Al7NiTi4 (001) surface (Immm), 18.0 Å slab by DFT-r2SCAN → E_surf 1.8 J m-2
V2S3 (11-20) surface (R-3c), 8.4 Å slab by DFT-HSE06 → highest spin moment of any atom 2.085 μ_B
Mn3ScS4 (Pm-3m) by DFT-PBEsol (remark: not the ground state) → density of states within about 0.4 eV of the Fermi energy 0.529 states/eV per atom, spin polarisation in the vicinity of the Fermi level -34.51 %, Voigt–Reuss–Hill shear modulus 43.02 GPa, aggregate Young's modulus Y (VRH) 107.5 GPa, ω_max(Γ) of the simulation cell 351.2 cm⁻¹, highest spin moment of any atom 3.943 μ_B
Nb2TiPtS8 (P3m1) by GFN1-xTB (tight binding) → density of states within about 0.4 eV of the Fermi energy 0.920 states/eV per atom
Zn4CdMgO6 (P3), neutral antisite Cd on the Zn sublattice (site 2 of 2), 36-atom simulation cell, with respect to the elemental phases by DFT (LDA) (remark: doubtful: it includes the strain energy of another functional's geometry) → defect formation enthalpy ΔH_f 1.4 eV
Nb2Pt2S6TeSe (Cm) by HSE06+D3(BJ) → atomic volume 19 Å³/atom
La5PSe4 (I4/mmm) by DFT (LDA) → density of states within about 0.4 eV of the Fermi energy 0.462 states/eV per atom
Ni2PtB (010) surface (Cmcm), 8.3 Å slab by DFT-HSE06 → WF 5.2 eV
Al3CuCo (R3m) by DFT-PBEsol (remark: without LO-TO splitting) → ω_max(Γ) 339 cm⁻¹
HfZr3Ti4N4 (Pm), C substituting for N (next to 5 Ti and 1 Zr), 1 in 8 by DFT-r2SCAN → cell parameter a 5.187 Å, unit-cell edge length b 3.180 Å, c-axis length 10.35 Å, avg. dopant–NN distance (6 neighbors) 2.180 Å, ΔV/V (per-atom volumes) 0.771 %
In2AgAsSe2 (100) surface (I-4m2), 10.7 Å slab by GAM → WF 4.7 eV
NbAl2KO6 (C2/c) by DFT-r2SCAN (remark: doubtful: it includes the strain energy of another functional's geometry) → E_f -2.9 eV atom⁻¹
VSc2C2 (110) surface (C2/c), 9.1 Å slab by DFT-PBEsol → E_surf 2.4 J m-2
Pb4Sn2S2TeSe3 (Cm) by HSE03 (remark: doubtful: it includes the strain energy of another functional's geometry) → energy relative to the composition-weighted average of Pb2SnSTe2 and Pb2SnSSe2 in their P3m1 forms 9.007 meV per atom
SnTi2NbS8 (C2), In-for-Ti substitution (site 1 of 2), 1 out of 8 by MACE-MPA-0 (machine-learned potential) (remark: doubtful: it includes the strain energy of another functional's geometry) → substitution energy 2.7 eV
Ba4Mg5La (P4/mmm), (110) surface, 8.9 Å film by DFT-HSE06 → theoretical band gap 0.0 eV